When CLaO in No. 12 is calculated with r2SCAN+rVV10 (on a learned potential's structures, which DFT didn't relax again where its forces were small, with any size correction from that potential's own relaxations) (remark: here with no correction for the supercell's size), the migration energy Em of Cu_i along the easiest route is 1.534 eV.